Calculated properties

Task: estimate the HSE06 hybrid DFT result for tetragonal GaCoMn2 (space group P4mm, No. 99) (remark: doubtful: it relaxed to a cell whose proportions differ from the given one's by over 8%).
Answer: cell volume per atom 15.2 A^3/atom

Task: estimate the HSE06 hybrid DFT result for hexagonal Ti3C2Ta (space group P6_3/mmc, No. 194).
Answer: D(E) averaged from about 0.4 eV below to about 0.4 eV above EF 0.459 states/eV per atom

Task: estimate the PET-OMAD-S (machine-learned potential) result for monoclinic ordered Ga0.5Al0.5As (space group P2/m, No. 10).
Answer: cell volume per atom 23.4 A^3/atom

Q: What does DFT (PBEsol) give for cubic ordered V3Sn0.5Ge0.5 (space group Pm-3, No. 200)?
A: The D(E) averaged from about 0.4 eV below to about 0.4 eV above EF is 1.297 states/eV per atom, the Hill-averaged shear modulus GH is 47.90 GPa, the VRH-averaged elastic modulus E is 132.4 GPa, the largest normal-mode wavenumber at the simulation cell's Brillouin-zone center is 278.4 1/cm, the mixing energy relative to V3Sn and V3Ge in the Pm-3n structure is 14.66 meV/atom and the isotropic Poisson ratio (VRH) is 0.382.

Task: estimate the revTPSS result for trigonal Sr3S2Se (space group P-3m1, No. 164).
Answer: computed direct band gap 2.851 eV

Task: estimate the DFT (PBEsol) result for Be2CdHgSe4 (space group I-4).
Answer: wavenumber of the lowest-lying optical phonon at the Brillouin zone centre (negative if imaginary) 46.24 1/cm, ε∞ (isotropic average) 7.972 and long-wavelength refractive index n∞ averaged over polarisation directions 2.823

Task: estimate the MS-PBEl result for tetragonal GaAlK2Se4 (space group I-4, No. 82).
Answer: computed Eg 2.73 eV

Task: estimate the PBEsol0 result for tetragonal Al5N2As3 (space group I-4m2, No. 119) (cell parameters taken from Ga5N2As3).
Answer: computed direct band gap 2.482 eV

Q: What does HISS give for Li2PdGa (space group F-43m)?
A: The D(E) averaged from about 0.2 eV below to about 0.2 eV above EF is 0.295 states/eV per atom and the mean magnitude of the group velocity on the Fermi surface is 10.73 10⁵ m/s.

Q: What does DFT (PBEsol) give for Mn2N (space group P63/mmc) (+3.6% biaxial strain in the (0001) plane, other dimensions held)?
A: The D(E) averaged from about 0.2 eV below to about 0.2 eV above EF is 0.874 states/eV per atom, the strain energy is 49.80 meV/atom and the average in-plane normal stress (+ tensile, − compressive) is 24.12 GPa.

Task: estimate the r2SCAN+rVV10+SOC result for trigonal ordered ReS0.75Se1.25 (space group P3m1, No. 156).
Answer: D(E) averaged from about 0.4 eV below to about 0.4 eV above EF 0.785 states/eV per atom

Task: estimate the r2SCAN meta-GGA result for cubic CaHe2HfF6 (space group Fm-3m, No. 225) (remark: doubtful).
Answer: directional harmonic mean hole mass ⟨1/mh*⟩⁻¹ 4.646 m0